Computed values

PBEsol+DMFT run on CrNiPd6 (P4/mmm, tetragonal) (remark: not the ground state) finished: theoretical band gap = 0.00 eV
DFT (LDA) run on 1T-SnSe2 (P-3m1), +1.5% biaxial strain in the (10-10) plane, other dimensions held finished: theoretical band gap = 0.58 eV [lab value: unstrained SnSe2 (CdI2 type, P-3m1): band gap 1.03 eV (single crystal, 77 K, indirect, forbidden transitions, phonon energy ignored, optical absorption edge)]